Simulation summary

Compound  Symmetry  Case  Theory  Enthalpy of formation [eV per atom]
NbO2Cl  I4  no spin  r2SCAN+rVV10  -2.43
Ba2SmNbO6  Fm-3m  -  r²SCAN  -3.33
LaPtI  Pnma, orthorhombic  -  GGA-PBE  -1.10
D019 Fe3Ga  P63/mmc, hexagonal  -  GGA-PBE  -0.11
(As4S4)(NH3)2  C2, monoclinic  -  r2SCAN+D4  -0.23
MgXeF4  P4/mmm  -  GGA-PBE  -1.81
SrAl2TeSe3  C2, monoclinic  -  HSEsol  -1.30
Hf5NiAu4  P4/n, tetragonal  -  GGA-PBE  -0.49